First-principles data

With DFT-PBEsol, we obtain for a neutral missing Al atom in Ag₂CuAl₂ in #166 (relative to the pure elements, supercell of 35 atoms) an E_form of 1.14 eV.
Calculations on neutral Ru on the Pd site in RuPdGaAl in #47 (relative to the pure elements, supercell of 32 atoms) with DFT-r2SCAN yield an E_form of 0.08 eV.
Calculations on a neutral Se self-interstitial in ordered HfS₀.₆SeTe₀.₄ in #156 (relative to the pure elements, supercell of 45 atoms) with PET-MAD-S 1.6 (machine-learned potential) (remark: doubtful: it includes the strain energy of another functional's geometry) yield an E_form of 1.91 eV.
With MACE-MPA-0 (machine-learned potential), we obtain for a neutral missing Te atom (site 4 of 5) in Cd₆SeTe₅ in #1 (relative to the pure elements, supercell of 24 atoms) an E_form of 2.40 eV.
Calculations on a neutral Sr vacancy in SrAg2S2 in I41/amd (30-atom cell, from the pure elements) with r2SCAN+D3(BJ) yield an E_form of 7.28 eV.
With TM, we obtain for neutral Nb on the Ta site in ordered SrTa₀.₅Nb₀.₅O₃ in #123 (relative to the pure elements, supercell of 40 atoms) (remark: doubtful: it includes the strain energy of another functional's geometry) an E_form of 0.04 eV.
With PET-MAD-S 1.6 (machine-learned potential), we obtain for neutral Sb on the Ga site (site 1 of 3) in In₃Ga₃As₄Sb₂ in #25 (relative to the pure elements, supercell of 24 atoms) an E_form of 2.15 eV.
With PET-OMat-S (machine-learned potential), we obtain for a neutral missing Si atom (9-fold site) in TaReSi in #157 (relative to the pure elements, supercell of 27 atoms) an E_form of 2.17 eV.
With r2SCAN+D3(BJ), we obtain for neutral In on the Ba site (site 1 of 3) in Ba₄In₂O in #11 (relative to the pure elements, supercell of 28 atoms) (remark: doubtful: it includes the strain energy of another functional's geometry) an E_form of 1.50 eV.
With r2SCAN+SOC, we obtain for neutral Ir on the Mg site in Mg₃Y₃IrAgCu in #143 (relative to the pure elements, supercell of 27 atoms) (remark: doubtful: it includes the strain energy of another functional's geometry) an E_form of -0.28 eV.
With SevenNet-0 (machine-learned potential), we obtain for a neutral F interstitial defect in SrCu₃O₄ in #223 (relative to the pure elements, supercell of 32 atoms) an E_form of -0.70 eV.
With DFT-r2SCAN, we obtain for a neutral H interstitial in PdCu3 in P63/mmc (24-atom cell, Pd-rich) an E_form of 0.24 eV.
Calculations on a neutral missing B atom (3-fold site) in CsB₃H₈ in #63 (relative to the pure elements, supercell of 72 atoms) with MS0 (remark: doubtful: it includes the strain energy of another functional's geometry) yield an E_form of 3.03 eV.
Calculations on a neutral missing Ni atom (next to 3 In, 5 Ni and 3 Sn) in Ni₆In₂SnSb in #187 (relative to the pure elements, supercell of 30 atoms) with AM05 (remark: doubtful: it includes the strain energy of another functional's geometry) yield an E_form of 0.93 eV.
Calculations on a neutral F interstitial defect in CdGa₂Se₂Te₂ in #1 (relative to the pure elements, supercell of 35 atoms) with SevenNet-0 (machine-learned potential) yield an E_form of -2.17 eV.
Calculations on a neutral missing Ca atom in Ca₂Zn₆Si₃ in #157 (relative to the pure elements, supercell of 33 atoms) with DFT-r2SCAN yield an E_form of 2.98 eV.
With BLYP, we obtain for neutral Sn on the Ga site (5-fold site) in Sr₂Rh₄Ga₃Sn in #115 (relative to the pure elements, supercell of 30 atoms) (remark: doubtful: it includes the strain energy of another functional's geometry) an E_form of 0.87 eV.
Calculations on a neutral Ge vacancy (site 7 of 8) in Ge8SiC in Imm2 (50-atom cell, from the pure elements) with PET-OMAD-S (machine-learned potential) yield an E_form of 1.39 eV.
Calculations on a neutral missing Cu atom in MgCu₆O₈ in #225 (relative to the pure elements, supercell of 30 atoms) with DFT (LDA) (remark: doubtful: it includes the strain energy of another functional's geometry) yield an E_form of 3.04 eV.
With DFT-PBEsol, we obtain for a neutral Ir vacancy in IrGe2 in C2/m (36-atom cell, Ge-rich) an E_form of 0.93 eV.
With TM, we obtain for a neutral missing Ir atom in IrIn₅ in #140 (Ir-rich case, periodic cell with 24 atoms) (remark: doubtful: it includes the strain energy of another functional's geometry) an E_form of 1.46 eV.
With DFT-r2SCAN, we obtain for a neutral missing Ti atom (site 3 of 4) in Ti₅VC₃ in #65 (relative to the pure elements, supercell of 36 atoms) an E_form of 4.89 eV.
With DFT-PBEsol, we obtain for neutral S on the Pd site in PdSnS in #198 (relative to the pure elements, supercell of 24 atoms) an E_form of 1.20 eV.
Calculations on a neutral missing Ta atom in TaMo₂CN₂ in #187 (relative to the pure elements, supercell of 24 atoms) with DFT-PBEsol yield an E_form of 2.79 eV.